Within r²SCAN, neutral nitrogen on the carbon site in Nb<sub>3</sub>CN<sub>2</sub> (R32) (pure-element reservoirs, 48-atom supercell) is found to have an E<sub>form</sub> of -1.40 eV.
the Sr<sub>2</sub>Ag<sub>6</sub>In(11-20) surface (P-3m1) (12.3-Å-thick slab) was studied in r²SCAN, where its calculated band gap equals 0.00 eV.
Within HSE06@PBE, a neutral Hf vacancy (site 1 of 2) in Hf3Si3N8 (C2) (28-atom cell) is found to have a calculated largest gap near E<sub>F</sub> of 1.493 eV and a calculated gap between the highest occupied and lowest unoccupied levels of 1.493 eV.
Within GGA-PBEsol, a (110) film of Ca2PdAu (about 10 Å thick, with Ba for the outermost Ca) is found to have a DOS near E<sub>F</sub> (about ±0.2 eV) of 0.609 states/eV per atom.
double perovskite Sr<sub>2</sub>CrNbO<sub>6</sub> was studied in HSE (remark: not the ground state), where its Poisson's ratio (Voigt–Reuss–Hill average) equals 0.243, its longitudinal sound speed in the polycrystalline material equals 7.668 km/s, its shear sound speed (polycrystalline) equals 4.465 km/s and its θ<sub>D</sub> from elastic constants equals 640.6 K.
A neutral missing carbon atom (next to 1 Nb and 5 Ta) in ordered Ta<sub>1.5</sub>Nb<sub>0.5</sub>VC<sub>3</sub> (P4mm) (48-atom supercell) was studied in r2SCAN+SOC, where its DOS near E<sub>F</sub> (about ±0.4 eV) equals 0.437 states/eV per atom.
A neutral W-on-Nb antisite (next to 4 Nb and 4 W) in Nb3W4 (R-3m) (28-atom cell, W-rich) was studied in GGA-PBEsol, where its E<sub>form</sub> equals -0.17 eV.
SrCa<sub>2</sub>LaNi<sub>8</sub> (R3m) was studied in GGA-PBEsol, where its DOS near E<sub>F</sub> (about ±0.4 eV) equals 0.763 states/eV per atom and its formation energy referenced to the R3m phases of Ca<sub>3</sub>LaNi<sub>8</sub> and Sr<sub>3</sub>LaNi<sub>8</sub> equals 4.077 meV per atom.
TbAu2Si2 (I4/mmm) was studied in PET-OMat-S (machine-learned potential), where its formation enthalpy equals -0.59 eV/atom.
Se substituting for O (5-fold site) in Ti4O5 (I4/m) (1 in 20) was studied in HSE, where its DOS near E<sub>F</sub> (about ±0.4 eV) equals 0.217 states/eV per atom.
Within GGA-PBEsol, ordered Hf<sub>0.75</sub>Ti<sub>0.25</sub>C (Pmmm) is found to have a DOS near E<sub>F</sub> (about ±0.4 eV) of 0.151 states/eV per atom.
Within LDA, Se substituting for Te in Y4C2Te (P21/m) (1 in 4) is found to have a DOS near E<sub>F</sub> (about ±0.4 eV) of 0.527 states/eV per atom.